{"compound": "reduced-density amorphous InGaZnO4 (ρ = 5.53 g cm⁻³)", "system": "O atom (of a hydroxyl; neighbours Zn at 1.96 Å (which has 5 O), Ga at 2.10 Å (5 O), Zn at 2.40 Å (5 O); H at 0.973 Å; 0.97 Å from the defect) at interstitial H (charge +1; as a hydroxyl; nearest metals Zn at 2.4 Å, Ga at 2.7 Å, Zn at 2.8 Å, Ga at 2.8 Å and Zn at 2.9 Å), 1 eV broadening, energy scale calibrated to ZnO's measured peak", "method": "LAK with a full core hole on r2SCAN geometries", "remark": "not checked against measurements; a learned potential made the glass", "O K-edge XAS peak cross-section (1st of 3 peaks) [Mb]": 1.32, "absolute height of the 2nd of 3 peaks in the oxygen K-edge absorption spectrum [Mb]": 0.92, "maximum cross-section of the 3rd of 3 peaks in the O K-edge absorption spectrum [Mb]": 0.61}